DFT results

Mg2BN2Cl (#15), constrained to the Mg2BN2Br lattice by DFT (r2SCAN) => theoretical minimum vertical band gap 4.270 eV
Al6Ge5 (#167) by r2SCANh => theoretical minimum vertical band gap 1.323 eV
Sc2TaNbSe8 (C2) by hybrid DFT (HSE06) (remark: doubtful) => theoretical minimum vertical band gap 0.674 eV
chalcopyrite ZGP, (001) plane strained biaxially by -1.5%, remaining dimensions unchanged by hybrid DFT (HSE06) => theoretical minimum vertical band gap 2.111 eV; vs experiment: unstrained ZnGeP2 (I-42d): smallest direct gap 2.34 eV (300 K, reflectance spectra)